rev-vdW-DF2 run on W in place of one Si atom 2.1 Å below the Sc-terminated ScSi(010) surface, axes c < a < b, W relaxes off the site (remark: a host atom moved far off its site) finished: signed vertical distance of W above the clean slab's top atoms = -1.37 angstrom, off-site displacement of W = 1.06 angstrom, shortest d(W–Si) = 2.51 angstrom, shortest d(W–Sc) = 2.65 angstrom, q_Bader(W) = -1.19 e, maximum relaxation distance of any host atom = 1.32 angstrom
rev-vdW-DF2//r2SCAN+rVV10 run on Al(CH3)3 on Ge(110) with every top-layer Ge atom capped by one H, not dissociated, surface concentration 0.74E14 cm-2 (remark: not checked against measurements; counts from the monomer, though the vapour can be largely dimers) finished: adsorbate binding energy E_b (more negative = stronger binding) = -0.45 eV
RPBE ΔSCF on r2SCAN+rVV10 geometries run on clean (111) surface of iridium, O atom (bonded to C; O-C 1.17 Å; one of 3 alike) of intact adsorbed Mo(CO)6, θ = 0.98 nm⁻² (remark: its lab check passed, but had no case like this; at best metastable, as a reacted form is lower) finished: binding energy of the O 1s photoemission line (zero at the Fermi level, calibrated using one measured line) = 531.12 eV
PBEsol ΔSCF on r2SCAN+rVV10 geometries run on uncovered (111) face of CoSi2 with a terminal silicon–cobalt–silicon trilayer, surface Co atom (bonded to 7 Si, and to Cl of the adsorbate; 0.5 Å below the adsorbate-free surface's top heavy atom; one of 2 alike) beside reacted SiCl4 (split into Cl2Si (on Co) and 2 × Cl (on Co and Si)), θ = 0.91 nm⁻² (remark: its lab check passed, but had no case like this; its calibration, in a metal, may not carry over; other products may be lower) finished: binding energy of the Co 2p3/2 photoemission line (zero at the Fermi level, calibrated using one measured line) = 778.36 eV